First-principles data

## calcium bismuth iodide (Ca4BiI5) [C2/m]
r²SCAN+rVV10 shifted to the HSE06 gap results
theoretical onset–gap separation (E_onset − E_gap): 0.06 eV
photon energy hν at the 10 per micron onset of direct absorption: 3.18 eV
direct optical absorption coefficient α at λ = 589 nm: 2.3 per μm
photovoltaic efficiency limit of a 0.5 μm film from direct optical transitions: 19.9 %

## Li2EuSiSe4 [I-42m]
r²SCAN shifted to the HSE06 gap results
theoretical onset–gap separation (E_onset − E_gap): 0.43 eV
photon energy hν at the 10 per micron onset of direct absorption: 3.44 eV
direct optical absorption coefficient α at λ = 589 nm: 0.00 per μm
photovoltaic efficiency limit of a 0.5 μm film from direct optical transitions: 7.3 %

## FrTcF8 [P4/nmm]
r²SCAN shifted to the HSE06 gap + SOC results
theoretical onset–gap separation (E_onset − E_gap): 0.36 eV
photon energy hν at the 10 per micron onset of direct absorption: 3.67 eV
direct optical absorption coefficient α at λ = 589 nm: 0.00 per μm
photovoltaic efficiency limit of a 0.5 μm film from direct optical transitions: 5.5 %

## Ge3SeS2 [P21/m]
r²SCAN+rVV10 shifted to the HSE06 gap results
theoretical onset–gap separation (E_onset − E_gap): 0.43 eV
photon energy hν at the 10 per micron onset of direct absorption: 2.06 eV
direct optical absorption coefficient α at λ = 589 nm: 11 per μm
photovoltaic efficiency limit of a 0.5 μm film from direct optical transitions: 18.8 %

## C6H8I4N4Pb [C2/c]
r²SCAN+rVV10 shifted to the HSE06 gap results
theoretical onset–gap separation (E_onset − E_gap): 0.37 eV
photon energy hν at the 10 per micron onset of direct absorption: 2.86 eV
direct optical absorption coefficient α at λ = 589 nm: 0.00 per μm
photovoltaic efficiency limit of a 0.5 μm film from direct optical transitions: 8.9 %

## cesium mercury iodide (Cs2Hg3I8) [Cm]
r²SCAN+rVV10 shifted to the HSE06 gap results
theoretical onset–gap separation (E_onset − E_gap): 0.05 eV
photon energy hν at the 10 per micron onset of direct absorption: 3.17 eV
direct optical absorption coefficient α at λ = 589 nm: 0.00 per μm
photovoltaic efficiency limit of a 0.5 μm film from direct optical transitions: 9.4 %

## cesium praseodymium protactinium sulfide (Cs2Pr2PaS6) [C2/m]
r²SCAN+rVV10 shifted to the HSE06 gap results
remark: 4f levels left out
theoretical onset–gap separation (E_onset − E_gap): 0.07 eV
photon energy hν at the 10 per micron onset of direct absorption: 2.10 eV
direct optical absorption coefficient α at λ = 589 nm: 11 per μm
photovoltaic efficiency limit of a 0.5 μm film from direct optical transitions: 21.7 %

## CaNiIO6 [P312]
r²SCAN shifted to the HSE06 gap results
theoretical onset–gap separation (E_onset − E_gap): 0.12 eV
photon energy hν at the 10 per micron onset of direct absorption: 2.53 eV
direct optical absorption coefficient α at λ = 589 nm: 0.00 per μm
photovoltaic efficiency limit of a 0.5 μm film from direct optical transitions: 11.8 %

## SmYGeI2 [P3m1]
r²SCAN+rVV10 shifted to the HSE06 gap results
remark: 4f levels left out
theoretical onset–gap separation (E_onset − E_gap): 0.40 eV
photon energy hν at the 10 per micron onset of direct absorption: 0.93 eV
direct optical absorption coefficient α at λ = 589 nm: 28 per μm
photovoltaic efficiency limit of a 0.5 μm film from direct optical transitions: 9.9 %

## PdAuF5 [C2/c]
r²SCAN shifted to the HSE06 gap results
theoretical onset–gap separation (E_onset − E_gap): 0.04 eV
photon energy hν at the 10 per micron onset of direct absorption: 1.94 eV
direct optical absorption coefficient α at λ = 589 nm: 46 per μm
photovoltaic efficiency limit of a 0.5 μm film from direct optical transitions: 27.8 %

## cesium sodium silver arsenide (CsNaAgAs) [P21/m]
r²SCAN+rVV10 shifted to the HSE06 gap results
theoretical onset–gap separation (E_onset − E_gap): 0.31 eV
photon energy hν at the 10 per micron onset of direct absorption: 1.88 eV
direct optical absorption coefficient α at λ = 589 nm: 17 per μm
photovoltaic efficiency limit of a 0.5 μm film from direct optical transitions: 22.2 %

## Ag6TeS2 [C2/c]
r²SCAN shifted to the HSE06 gap results
theoretical onset–gap separation (E_onset − E_gap): 0.24 eV
photon energy hν at the 10 per micron onset of direct absorption: 2.00 eV
direct optical absorption coefficient α at λ = 589 nm: 17 per μm
photovoltaic efficiency limit of a 0.5 μm film from direct optical transitions: 23.9 %